Relaxed structures from a DFT study of the As vacancy at the As core of the Lomer edge dislocation in GaAs (F-43m)

They can include metastable forms and reference structures, such as a clean host or a free molecule. Learned potentials proposed many of the starting structures, and made any amorphous part.

The defect in the dipole's cell (As279Ga280, charge +3), relaxed in r2SCAN:
559
Lattice="19.9079 -20.1493 -2.0116 19.9108 20.1493 1.9971 0 0 16.0337" pbc="T T T"
Ga 19.87 -17.999 -0.011
As 21.992 -16.57 -0.014
As 17.96 -16.514 -0.013
Ga 20.442 -12.253 -0.014
Ga 24.434 -12.288 -0.014
Ga 16.553 -12.141 -0.012
Ga 12.622 -11.948 -0.008
As 26.512 -10.888 -0.012
As 18.533 -10.751 -0.012
As 22.454 -10.816 -0.014
As 14.641 -10.675 -0.011
As 10.618 -10.643 -0.005
Ga 8.622 -6.662 0
Ga 12.603 -6.662 -0.01
Ga 16.506 -6.56 -0.012
Ga 20.381 -6.477 -0.011
Ga 24.389 -6.468 -0.011
Ga 28.475 -6.38 -0.011
Ga 32.58 -6.38 -0.011
As 10.616 -5.354 -0.004
As 6.717 -5.215 0.001
As 14.511 -5.214 -0.008
As 18.365 -5.037 -0.008
As 22.328 -5.026 -0.008
As 26.366 -4.971 -0.008
As 34.688 -4.972 -0.01
As 30.527 -4.851 -0.01
Ga 9.389 -1.231 -0.004
Ga 11.825 -1.234 -0.001
Ga 5.539 -0.817 -0.002
Ga 15.684 -0.817 -0.003
Ga 1.526 -0.74 0
Ga 19.706 -0.74 -0.003
Ga 23.743 -0.695 -0.002
Ga 37.312 -0.694 -0.01
Ga 27.833 -0.585 0.005
Ga 33.225 -0.585 0.001
As 19.536 -19.404 1.996
Ga 18.282 -15.106 1.986
Ga 22.25 -15.147 1.987
As 20.317 -13.679 1.987
As 24.339 -13.744 1.988
As 16.474 -13.517 1.99
Ga 18.54 -9.358 1.992
Ga 22.463 -9.37 1.991
Ga 26.505 -9.397 1.992
Ga 10.616 -9.307 2.004
Ga 14.631 -9.328 1.992
As 8.604 -8.003 2.005
As 12.631 -8.003 1.996
As 16.582 -7.93 1.994
As 20.478 -7.899 1.993
As 24.47 -7.93 1.992
As 28.515 -7.878 1.993
Ga 10.604 -4.027 2.001
Ga 6.832 -3.855 2.008
Ga 14.387 -3.853 1.994
Ga 18.168 -3.625 1.996
Ga 22.143 -3.597 1.996
Ga 26.236 -3.514 1.994
Ga 34.82 -3.514 1.992
Ga 30.529 -3.355 1.993
As 8.784 -2.509 1.997
As 12.434 -2.511 2.006
As 5.106 -2.209 2.001
As 16.12 -2.208 2.001
As 20.058 -2.147 1.999
As 24.07 -2.116 1.996
As 36.983 -2.116 1.989
As 28.233 -2.007 1.994
As 32.822 -2.007 1.991
Ga 8.171 1.911 1.997
Ga 13.048 1.908 2.005
Ga 4.019 2.1 1.999
Ga 17.207 2.097 2.002
Ga 21.272 2.148 2
Ga 25.299 2.216 1.998
Ga 35.757 2.218 1.987
Ga 29.216 2.956 1.988
Ga 31.84 2.957 1.984
As 10.614 3.102 2.001
As 6.219 3.463 1.996
As 15.008 3.455 2.007
As 19.147 3.574 2.004
As 23.184 3.631 2.001
As 26.989 3.95 1.995
As 34.066 3.952 1.988
Ga 8.601 7.715 1.999
Ga 12.633 7.715 2.001
Ga 16.706 7.857 2.004
Ga 20.699 7.891 2.003
Ga 24.591 8.007 1.999
Ga 28.524 8.2 1.994
As 10.617 9.238 2
As 14.631 9.259 2.002
As 18.688 9.327 2.003
As 22.609 9.394 2.002
As 26.505 9.473 1.999
Ga 24.634 13.586 2.002
Ga 16.757 13.68 2.001
Ga 20.762 13.671 2
As 18.816 15.122 1.998
As 22.777 15.11 1.997
Ga 19.947 -18.006 3.999
As 22.037 -16.566 3.994
As 18.069 -16.512 3.996
Ga 20.44 -12.254 3.992
Ga 24.433 -12.288 3.993
Ga 16.549 -12.146 3.997
Ga 12.608 -11.995 4
As 26.512 -10.888 3.995
As 18.53 -10.754 3.994
As 22.453 -10.817 3.993
As 10.617 -10.664 3.998
As 14.624 -10.698 3.981
Ga 8.622 -6.664 4.011
Ga 12.603 -6.664 4.001
Ga 16.506 -6.56 3.997
Ga 20.381 -6.477 3.998
Ga 24.389 -6.469 3.996
Ga 28.475 -6.38 3.996
Ga 32.58 -6.38 3.996
As 10.616 -5.356 4.005
As 6.718 -5.217 4.01
As 14.51 -5.215 4
As 18.365 -5.037 4.001
As 22.328 -5.026 3.999
As 26.366 -4.972 3.995
As 34.688 -4.973 3.994
As 30.527 -4.851 3.995
Ga 9.39 -1.232 4.004
Ga 11.825 -1.235 4.006
Ga 5.539 -0.818 4.005
Ga 15.685 -0.818 4.003
Ga 1.527 -0.741 4.003
Ga 19.705 -0.742 4.001
Ga 23.743 -0.696 3.996
Ga 37.312 -0.694 3.988
Ga 27.833 -0.583 3.983
Ga 33.223 -0.582 3.98
As 7.735 0.528 4
As 13.49 0.523 4.013
As 3.66 0.696 4.004
As 17.57 0.693 4.008
As 21.606 0.744 4.007
As 25.644 0.818 4.008
As 35.411 0.82 3.998
As 29.294 1.406 3.955
As 31.761 1.406 3.953
Ga 10.615 4.633 4.003
Ga 6.4 4.908 4
Ga 14.828 4.903 4.007
Ga 18.889 4.998 4.004
Ga 22.862 5.04 3.999
Ga 26.661 5.281 3.993
Ga 34.395 5.283 3.985
As 8.579 6.208 4.003
As 12.652 6.207 4.005
As 16.8 6.399 4.008
As 20.825 6.465 4.005
As 24.671 6.631 4.001
As 28.511 6.807 3.955
As 32.544 6.807 3.951
Ga 10.618 10.744 4.004
Ga 14.639 10.751 4.005
Ga 18.68 10.776 4.006
Ga 22.602 10.787 4.007
Ga 26.512 10.82 4.003
As 16.674 12.217 4.004
As 20.664 12.246 4.004
As 24.561 12.215 4.005
As 12.63 12.271 4.004
Ga 22.97 16.522 4.002
Ga 19.002 16.553 4.002
As 21.083 18.002 3.999
Ga 30.528 5.62 4.124
As 19.549 -19.404 6.002
Ga 18.298 -15.098 6.001
Ga 22.261 -15.143 5.998
As 20.33 -13.673 5.999
As 24.347 -13.741 5.998
As 16.481 -13.517 6.003
Ga 18.538 -9.361 5.998
Ga 22.462 -9.37 5.998
Ga 26.505 -9.397 5.999
Ga 10.616 -9.325 6.011
Ga 14.622 -9.345 5.993
As 8.607 -8.013 6.01
As 12.627 -8.013 6.002
As 16.574 -7.941 5.995
As 20.476 -7.901 6.001
As 24.469 -7.93 5.999
As 28.514 -7.878 6
Ga 10.604 -4.03 6.01
Ga 6.832 -3.856 6.017
Ga 14.387 -3.854 6.002
Ga 18.167 -3.628 6.005
Ga 22.143 -3.595 6.002
Ga 26.237 -3.51 5.994
Ga 34.819 -3.51 5.991
Ga 30.529 -3.355 5.997
As 8.785 -2.511 6.005
As 12.434 -2.513 6.014
As 5.107 -2.21 6.009
As 16.119 -2.209 6.009
As 20.056 -2.147 6.006
As 24.07 -2.112 6.001
As 36.982 -2.112 5.993
As 28.239 -2 5.987
As 32.816 -2 5.984
Ga 8.182 1.911 6.005
Ga 13.037 1.907 6.013
Ga 4.051 2.099 6.008
Ga 17.177 2.095 6.011
Ga 21.195 2.141 6.01
Ga 25.132 2.201 6.011
Ga 35.924 2.204 6
Ga 28.774 2.656 5.995
Ga 32.281 2.657 5.994
As 10.614 3.103 6.008
As 6.237 3.465 6.004
As 14.991 3.457 6.015
As 19.102 3.578 6.012
As 23.074 3.634 6.01
As 26.771 3.935 6.007
As 34.284 3.936 6.001
As 30.527 4.241 6.032
Ga 8.601 7.715 6.007
Ga 12.633 7.715 6.009
Ga 16.707 7.857 6.01
Ga 20.701 7.89 6.009
Ga 24.595 8.001 6.009
Ga 28.538 8.153 6.002
As 10.617 9.238 6.008
As 14.631 9.259 6.009
As 18.689 9.327 6.01
As 22.613 9.391 6.008
As 26.521 9.45 5.991
Ga 24.634 13.586 6.01
Ga 16.757 13.679 6.008
Ga 20.762 13.67 6.008
As 18.816 15.122 6.006
As 22.777 15.109 6.006
Ga 19.952 -18.006 8.005
As 22.042 -16.565 8.002
As 18.074 -16.512 8.004
Ga 24.438 -12.286 8.003
Ga 20.448 -12.25 8.003
Ga 16.556 -12.14 8.006
Ga 12.634 -11.973 8.011
As 26.514 -10.886 8.005
As 18.537 -10.751 8.005
As 22.459 -10.813 8.004
As 10.617 -10.671 8.013
As 14.641 -10.678 8.007
Ga 8.622 -6.673 8.017
Ga 12.602 -6.672 8.007
Ga 16.498 -6.574 8.005
Ga 20.379 -6.478 8.005
Ga 24.388 -6.468 8.002
Ga 28.473 -6.38 8.004
Ga 32.582 -6.381 8.003
As 10.615 -5.363 8.012
As 6.72 -5.221 8.017
As 14.508 -5.219 8.008
As 18.358 -5.046 8.008
As 22.326 -5.026 8.006
As 26.366 -4.969 8
As 34.688 -4.97 7.998
As 30.527 -4.853 8
Ga 9.39 -1.233 8.012
Ga 11.824 -1.237 8.014
Ga 5.543 -0.819 8.013
Ga 15.68 -0.819 8.012
Ga 1.535 -0.744 8.013
Ga 19.697 -0.745 8.011
Ga 23.735 -0.702 8.009
Ga 37.32 -0.701 8.001
Ga 27.824 -0.63 8.007
Ga 33.233 -0.629 8.003
As 7.739 0.529 8.008
As 13.487 0.523 8.02
As 3.667 0.697 8.011
As 17.563 0.694 8.016
As 21.593 0.743 8.013
As 25.629 0.817 8.012
As 35.426 0.818 8.002
As 29.282 1.339 8.004
As 31.774 1.34 8.003
Ga 10.615 4.634 8.013
Ga 6.406 4.909 8.009
Ga 14.822 4.904 8.017
Ga 18.878 5.001 8.016
Ga 22.845 5.048 8.014
Ga 26.671 5.302 8.011
Ga 34.384 5.304 8.004
Ga 30.528 5.588 8.028
As 8.582 6.21 8.012
As 12.65 6.209 8.014
As 16.792 6.402 8.018
As 20.812 6.471 8.017
As 24.663 6.63 8.014
As 28.515 6.832 8.008
As 32.54 6.832 8.004
Ga 10.618 10.744 8.012
Ga 14.64 10.751 8.013
Ga 18.681 10.775 8.014
Ga 22.603 10.785 8.014
Ga 26.52 10.803 8.003
As 16.675 12.217 8.011
As 20.666 12.245 8.011
As 24.568 12.204 8.007
As 12.63 12.271 8.011
Ga 22.971 16.521 8.011
Ga 19.001 16.555 8.008
As 21.085 18.002 8.006
As 19.549 -19.405 10.008
Ga 18.298 -15.098 10.008
Ga 22.262 -15.143 10.008
As 20.33 -13.673 10.007
As 24.347 -13.741 10.007
As 16.481 -13.517 10.008
Ga 18.539 -9.36 10.009
Ga 22.464 -9.367 10.009
Ga 26.505 -9.395 10.01
Ga 10.616 -9.325 10.014
Ga 14.622 -9.345 10.02
As 8.607 -8.013 10.024
As 12.628 -8.013 10.015
As 16.574 -7.941 10.017
As 20.477 -7.898 10.011
As 24.471 -7.925 10.01
As 28.514 -7.875 10.01
Ga 10.603 -4.03 10.014
Ga 6.832 -3.857 10.022
Ga 14.386 -3.855 10.008
Ga 18.164 -3.63 10.011
Ga 22.138 -3.598 10.012
Ga 26.227 -3.525 10.01
Ga 34.829 -3.525 10.008
Ga 30.529 -3.371 10.009
As 8.785 -2.511 10.012
As 12.433 -2.513 10.022
As 5.108 -2.21 10.016
As 16.117 -2.21 10.017
As 20.053 -2.15 10.014
As 24.065 -2.118 10.013
As 36.988 -2.118 10.005
As 28.229 -2.028 10.011
As 32.827 -2.027 10.007
Ga 8.184 1.911 10.014
Ga 13.035 1.907 10.021
Ga 4.054 2.098 10.015
Ga 17.173 2.095 10.019
Ga 21.19 2.141 10.017
Ga 25.127 2.2 10.015
Ga 35.929 2.203 10.004
Ga 28.786 2.673 10.009
Ga 32.27 2.674 10.007
As 10.614 3.104 10.018
As 6.24 3.465 10.012
As 14.988 3.457 10.023
As 19.098 3.578 10.021
As 23.07 3.634 10.018
As 26.768 3.931 10.013
As 34.287 3.932 10.006
As 30.527 4.262 10.011
Ga 8.603 7.717 10.016
Ga 12.631 7.716 10.019
Ga 16.703 7.859 10.021
Ga 20.693 7.895 10.021
Ga 24.588 8.007 10.017
Ga 28.512 8.175 10.013
As 10.617 9.24 10.017
As 14.628 9.261 10.019
As 18.683 9.331 10.021
As 22.605 9.394 10.019
As 26.504 9.469 10.016
Ga 24.642 13.572 10.018
Ga 16.758 13.68 10.014
Ga 20.764 13.669 10.016
As 18.818 15.122 10.012
As 22.784 15.101 10.013
Ga 19.947 -18.007 12.012
As 22.038 -16.566 12.011
As 18.07 -16.512 12.012
Ga 20.441 -12.254 12.013
Ga 24.434 -12.288 12.013
Ga 16.55 -12.146 12.013
Ga 12.607 -11.998 12.022
As 26.512 -10.887 12.014
As 18.53 -10.753 12.014
As 22.453 -10.815 12.013
As 10.618 -10.665 12.027
As 14.624 -10.699 12.032
Ga 8.622 -6.664 12.023
Ga 12.603 -6.664 12.013
Ga 16.506 -6.559 12.013
Ga 20.381 -6.476 12.016
Ga 24.389 -6.467 12.017
Ga 28.474 -6.38 12.016
Ga 32.581 -6.38 12.016
As 10.616 -5.356 12.021
As 6.718 -5.216 12.026
As 14.51 -5.214 12.016
As 18.365 -5.036 12.018
As 22.328 -5.024 12.018
As 26.366 -4.969 12.021
As 34.687 -4.969 12.019
As 30.527 -4.853 12.019
Ga 9.39 -1.234 12.02
Ga 11.824 -1.237 12.022
Ga 5.543 -0.819 12.021
Ga 15.68 -0.82 12.02
Ga 1.535 -0.745 12.021
Ga 19.697 -0.746 12.019
Ga 23.735 -0.702 12.018
Ga 37.32 -0.701 12.009
Ga 27.823 -0.631 12.015
Ga 33.234 -0.63 12.011
As 7.739 0.528 12.015
As 13.487 0.523 12.028
As 3.667 0.696 12.018
As 17.562 0.693 12.024
As 21.593 0.743 12.019
As 25.629 0.816 12.017
As 35.426 0.818 12.006
As 29.282 1.338 12.012
As 31.774 1.339 12.011
Ga 10.615 4.634 12.022
Ga 6.406 4.909 12.018
Ga 14.822 4.904 12.026
Ga 18.878 5.001 12.025
Ga 22.846 5.048 12.022
Ga 26.672 5.302 12.015
Ga 34.385 5.303 12.008
Ga 30.529 5.587 11.996
As 8.582 6.21 12.021
As 12.65 6.209 12.023
As 16.792 6.402 12.026
As 20.812 6.471 12.025
As 24.663 6.63 12.019
As 28.516 6.831 12.016
As 32.541 6.832 12.012
Ga 10.618 10.745 12.022
Ga 14.639 10.753 12.023
Ga 18.679 10.778 12.025
Ga 22.603 10.786 12.025
Ga 26.521 10.803 12.031
As 16.673 12.222 12.022
As 20.665 12.247 12.022
As 24.569 12.205 12.028
As 12.63 12.273 12.022
Ga 22.974 16.518 12.016
Ga 19.006 16.551 12.018
As 21.088 17.999 12.014
As 19.535 -19.403 14.016
Ga 18.282 -15.106 14.022
Ga 22.25 -15.147 14.019
As 20.317 -13.678 14.018
As 24.34 -13.744 14.016
As 16.475 -13.516 14.021
Ga 18.54 -9.358 14.016
Ga 22.463 -9.369 14.017
Ga 26.505 -9.397 14.018
Ga 10.616 -9.306 14.02
Ga 14.631 -9.328 14.018
As 8.604 -8.003 14.029
As 12.631 -8.003 14.02
As 16.582 -7.93 14.018
As 20.478 -7.899 14.019
As 24.47 -7.929 14.019
As 28.515 -7.877 14.019
Ga 10.604 -4.027 14.024
Ga 6.832 -3.854 14.033
Ga 14.387 -3.852 14.018
Ga 18.169 -3.624 14.022
Ga 22.143 -3.594 14.023
Ga 26.237 -3.51 14.027
Ga 34.819 -3.51 14.025
Ga 30.529 -3.355 14.022
As 8.784 -2.509 14.022
As 12.434 -2.51 14.032
As 5.106 -2.208 14.026
As 16.119 -2.207 14.026
As 20.058 -2.145 14.026
As 24.071 -2.111 14.026
As 36.982 -2.111 14.018
As 28.239 -2.002 14.034
As 32.817 -2.001 14.031
Ga 8.182 1.911 14.022
Ga 13.037 1.907 14.03
Ga 4.051 2.098 14.023
Ga 17.177 2.094 14.027
Ga 21.195 2.14 14.023
Ga 25.132 2.201 14.018
Ga 35.924 2.203 14.007
Ga 28.776 2.655 14.021
Ga 32.281 2.655 14.019
As 10.614 3.103 14.027
As 6.237 3.464 14.021
As 14.991 3.457 14.032
As 19.102 3.577 14.03
As 23.074 3.634 14.026
As 26.771 3.934 14.018
As 34.284 3.935 14.011
As 30.528 4.24 13.992
Ga 8.601 7.716 14.026
Ga 12.633 7.716 14.028
Ga 16.707 7.857 14.03
Ga 20.701 7.891 14.031
Ga 24.595 8.002 14.024
Ga 28.54 8.151 14.024
As 10.617 9.239 14.026
As 14.631 9.26 14.028
As 18.688 9.328 14.03
As 22.613 9.392 14.029
As 26.523 9.448 14.042
Ga 24.634 13.587 14.027
Ga 16.757 13.682 14.029
Ga 20.762 13.671 14.026
As 18.816 15.124 14.025
As 22.777 15.11 14.023
Ga 30.53 5.602 15.915
As 7.735 0.529 16.024
As 13.49 0.524 16.036
As 3.66 0.697 16.027
As 17.57 0.694 16.032
As 21.607 0.744 16.027
As 25.645 0.818 16.021
As 35.411 0.82 16.011
Ga 10.615 4.633 16.031
Ga 6.4 4.908 16.028
Ga 14.828 4.903 16.035
Ga 18.889 4.998 16.036
Ga 22.862 5.04 16.036
Ga 26.661 5.283 16.033
Ga 34.396 5.284 16.025
As 8.579 6.208 16.029
As 12.652 6.207 16.032
As 16.8 6.399 16.035
As 20.825 6.465 16.036
As 24.67 6.631 16.031
Ga 10.618 10.744 16.03
Ga 14.639 10.751 16.031
Ga 18.68 10.776 16.033
Ga 22.603 10.788 16.032
Ga 26.512 10.821 16.029
As 16.674 12.217 16.031
As 20.664 12.246 16.03
As 24.561 12.216 16.029
As 12.63 12.271 16.031
Ga 22.97 16.524 16.028
Ga 19.001 16.555 16.029
As 21.083 18.004 16.026
As 29.294 1.401 16.059
As 31.762 1.401 16.057
As 28.516 6.802 16.07
As 32.542 6.804 16.065
